First-principles data

Calculations on Cd substituting for Pb (8-fold site) in Ni3Pb2S2 [R-3m] (1 in 8) with DFT-PBEsol yield a ΔE_sub of 0.04 eV.
Calculations on a P dopant on a C site (site 6 of 6) in trigonal GeSi5C6 [P3m1, No. 156] (substitution level 1/24) with DFT (LDA) (remark: doubtful: it includes the strain energy of another functional's geometry) yield a ΔE_sub of 2.34 eV.